{"compound": "praseodymium nickel germanide Pr3Ni4Ge4", "space_group": "Immm, no. 71", "method": "DFT (r2SCAN)", "blueshift of the highest-frequency Raman-active mode under 1% linear compression [cm-1]": 13.6}
{"compound": "barium zinc antimonide BaZnSb2", "space_group": "I4/mmm, no. 139", "system": "(103) slab", "method": "DFT (r2SCAN)", "E_surf [J/m^2]": 0.45}
{"compound": "Cu2CdSnSeS3", "space_group": "Cm", "system": "(001) surface", "method": "r2SCAN+rVV10", "remark": "may be polar", "E_surf [J/m^2]": 1.08}
{"compound": "lithium niobium oxide Li5NbO5", "space_group": "C2/m, no. 12", "method": "hybrid DFT (HSE06)", "computed band gap [eV]": 4.71}
{"compound": "barium samarium indium selenide Ba2SmInSe5", "space_group": "Cmc21, no. 36", "method": "r2SCAN+rVV10", "calculated density [g/cm³]": 5.73, "formation energy with respect to competing phases [meV per atom]": -11}
{"compound": "RbBa2Bi2O7", "space_group": "I4/mmm", "method": "DFT (r2SCAN)", "bulk modulus K [GPa]": 99}
{"compound": "YLF (lithium yttrium fluoride)", "system": "non-spin-polarized", "measured": "LiYF4 (I41/a): density 3.968 g/cm³", "method": "r2SCAN+U", "calculated density [g/cm³]": 4.00}
{"compound": "magnesium zinc oxide MgZn4O5", "space_group": "P3m1, no. 156", "method": "DFT (r2SCAN)", "remark": "without LO-TO splitting", "highest-frequency Γ mode without LO–TO splitting [cm-1]": 646}
{"compound": "strontium palladium arsenide Sr2Pd4As3", "space_group": "I-4m2, no. 119", "method": "DFT (r2SCAN)", "magnetic moment [μB per atom]": 0.00}
{"compound": "Ti-V compound Ti2V", "space_group": "I4/mmm, no. 139", "method": "DFT (r2SCAN)", "bulk modulus K [GPa]": 114}
{"compound": "holmium platinum silicide Ho4PtSi3", "space_group": "Pmm2, no. 25", "method": "DFT (r2SCAN)", "bulk resistivity at room temperature [micro-ohm cm]": 56.6}
{"compound": "Cs2PtTe2", "space_group": "Immm", "system": "(011) surface", "method": "r2SCAN+rVV10", "E_surf [J/m^2]": 0.29}
{"compound": "Bi5In2O12", "space_group": "C2/m", "method": "DFT (r2SCAN)", "average volume per atom [Å^3/atom]": 14.5}
{"compound": "scandium aluminum oxide Sc10Al4O3", "space_group": "I4/mmm, no. 139", "system": "(001) slab", "method": "DFT (r2SCAN)", "E_vac − E_F [eV]": 3.25}
{"compound": "MgCu2GeTe4", "space_group": "I-42m, no. 121", "method": "r2SCAN+rVV10", "formation energy from the elements [eV per atom]": -0.31}
{"compound": "hafnium tungsten oxide HfWO4", "space_group": "I41/amd, no. 141", "system": "temperature: 300, grain: 20, mass of: Hf, mass: 91.2", "method": "Boltzmann equation in r2SCAN+U, with Hf's mass set to 91.2", "remark": "without scattering by spins", "b-axis κ_L at 300 K (r2SCAN+U, phonon BTE, one element's mass altered) [W/m-K]": 15.02, "r²SCAN+U Boltzmann transport lattice thermal conductivity κ_lat along c at 300 K with one element assigned a different mass [W/m-K]": 15.30, "mean LTC at 300 K and 20 nm grain size from BTE calculations in r2SCAN with a Hubbard U correction after changing one element's atomic mass [W/m-K]": 7.50}
{"compound": "Li7NbO6", "space_group": "R3", "method": "DFT (r2SCAN)", "modulus of rigidity (G) [GPa]": 62, "modulus of elasticity [GPa]": 156}
{"compound": "delta-AuSn", "space_group": "P63/mmc", "system": "(10-12) surface", "method": "DFT (r2SCAN)", "E_surf [J/m^2]": 0.66}
{"compound": "antiperovskite InNd3C", "method": "DFT (r2SCAN)", "bulk modulus K [GPa]": 67}
{"compound": "Ba3Si6O12N2", "space_group": "P-3, no. 147", "method": "hybrid DFT (HSE06)", "formation energy from the elements [eV per atom]": -2.80}
{"compound": "holmium chromium oxide Ho3CrO6", "space_group": "R-3, no. 148", "method": "hybrid DFT (HSE06)", "remark": "with a line 87% as strong at 454 cm⁻¹", "frequency ω of the mode with the highest IR intensity at the HSE06 level [cm-1]": 367}
{"compound": "Ca3BO3As", "space_group": "P63/mmc, no. 194", "method": "DFT (r2SCAN)", "formation energy from the elements [eV per atom]": -2.63}
{"compound": "sodium aluminum sulfide NaAlS2", "space_group": "I-42d, no. 122", "method": "ensemble Monte Carlo (on r2SCAN's valleys corrected by HSE06)", "average electron velocity over the first 50 nm at 100 kV/cm [10⁷ cm/s]": 0.90, "electron drift velocity at 100 kV/cm [10⁷ cm/s]": 0.94}
{"compound": "barium gallium oxide Ba3Ga4O9", "space_group": "P-1, no. 2", "method": "r2SCAN+rVV10", "bulk modulus K [GPa]": 78}
{"compound": "Mg2TiO4 (magnesium orthotitanate)", "space_group": "P4122, no. 91", "measured": "Mg2TiO4 (Fd-3m): static permittivity 16 (ceramic)", "method": "r2SCANh", "static relative permittivity": 14.3}
{"compound": "yttrium osmium phosphide Y2Os5P2", "space_group": "P4/mmm, no. 123", "method": "DFT (r2SCAN)", "average volume per atom [Å^3/atom]": 16.2}
{"compound": "Sr-Cu-Ga compound Sr2CuGa", "space_group": "Amm2, no. 38", "system": "spin-orbit: if heavy", "method": "anisotropic Eliashberg theory in r2SCAN", "anisotropic Eliashberg Tc with the r2SCAN functional (incl. SOC correction, if any) [K]": 0.5}
{"compound": "Mo3Zr3P2N", "space_group": "P-62m, no. 189", "method": "DFT (r2SCAN)", "bulk modulus K [GPa]": 209}
{"compound": "hafnium zirconium germanide HfZrGe4", "space_group": "Amm2, no. 38", "method": "Ziman's formula (on r2SCAN's electron-phonon coupling, with PBEsol's spin-orbit correction)", "r2SCAN phonon-limited temperature coefficient of resistivity α at 300 K with any correction for spin-orbit coupling [% per K]": 0.366}
{"compound": "scandium hafnium nitride ScHf3N4", "space_group": "Cmmm, no. 65", "method": "DFT (r2SCAN)", "average volume per atom [Å^3/atom]": 11.5}
{"compound": "TiMoN2", "space_group": "Pmmn", "method": "Boltzmann equation in r2SCAN", "remark": "without scattering by electrons; metallic, and in good metals electrons carry most of the heat; the lattice part leaves out scattering by electrons, so may be too high", "electronic thermal conductivity at 300 K from the Wiedemann–Franz law (r2SCAN) [W/m-K]": 28.00, "κ_L,max/κ_L,min at 300 K (r2SCAN, BTE)": 1.54, "r2SCAN BTE phonon thermal conductivity κ_ph in the direction of poorest heat conduction at 300 K [W/m-K]": 42.64, "mean κ_lat at T = 300 K obtained by solving the phonon Boltzmann equation with r2SCAN force constants [W/m-K]": 54.23, "average lattice thermal conductivity at 300 K for a grain size of 20 nm (r2SCAN) [W/m-K]": 12.35}
{"compound": "In5As3Se3", "space_group": "Pmm2, no. 25", "method": "r2SCAN+rVV10", "magnetic moment [μB per atom]": 0.00}